tricarbonyl(2,3-dimethylbutadiene)ruthenium adsorbed on bare Ru(0001), coverage 0.99 per nm², intact
functional: r²SCAN+rVV10
remark: at best metastable, as a reacted form is lower in r2SCAN+rVV10
minimum Ru–Ru bond length, adsorbate to surface: 2.76 Å
min. d(C–Ru), adsorbate C to surface Ru: 2.13 Å
min. d(O–Ru), adsorbate O to surface Ru: 2.12 Å
maximum change in C–O bond length upon adsorption: 0.103 Å
maximum change in Ru–C bond length upon adsorption: 0.089 Å
largest-magnitude change in C-C bond length on adsorption (signed): -0.013 Å